{"formula": "MoO2(acac)2 adsorbed on Mo(110) precovered with 4.6 NH per nm²", "case": "1.75 nm² cell, acac: acetylacetonate", "xc": "rev-vdW-DF2", "shortest bond from adsorbate Mo to surface Mo [Å]": 2.58, "shortest C–Mo bond length between adsorbate and surface [Å]": 2.27, "shortest O–Mo bond length between adsorbate and surface [Å]": 2.04, "longest intra-adsorbate C-C bond length [Å]": 1.53, "r_max(Mo–O), adsorbate-internal bonds [Å]": 2.15, "r_max(C–O), adsorbate-internal bonds [Å]": 1.44}